DFT (PBE) run on cobalt aluminide (space group No. 166) finished: magnetic moment = 0.34 μ_B/atom
r2SCAN+D3(BJ)-ATM run on trigonal tellurium, biaxially strained by +0.8% in the (0001) plane finished: lowest ω_opt(Γ) (< 0 if imaginary) = 86.04 cm-1
PBE+D3(BJ) run on Bi2O2Se (space group I4/mmm), -1.6% uniaxial strain along [001] finished: lowest ω_opt(Γ) (< 0 if imaginary) = 55.87 cm-1
DFT (PBE) run on Zn4S3Se (space group P3m1), +1% biaxial strain in the (0001) plane finished: lattice constant a = 3.939 angstrom, c-axis length = 25.38 angstrom, calculated density = 4.252 g cm⁻³, mean nearest-neighbour (NN) spacing = 2.376 angstrom, shortest S–neighbor distance in the first coordination shell = 2.355 angstrom, largest S–ligand distance in the first coordination shell = 2.394 angstrom
DFT (PBEsol) run on ordered Ga₀.₅Al₀.₅As₀.₅Sb₀.₅ (space group No. 25), under uniaxial strain of -0.75% in the [100] direction (remark: doubtful: the gap is so narrow that the bands may be crossed or inverted) finished: calculated lowest direct bandgap = 0.266 eV
DFT (r2SCAN) run on Sr₂HfSnO₆ (strontium hafnium tin oxide) (space group No. 123) finished: calculated lowest direct bandgap = 3.518 eV
r2SCAN+D3(BJ) run on AlB₅P₆ (space group No. 38) finished: average DOS within approximately ±0.4 eV of the Fermi level = 0.050 states/eV per atom
DFT (PBEsol) run on In₅BN₆ (space group No. 156) finished: formation energy from the elements = 0.10 eV per atom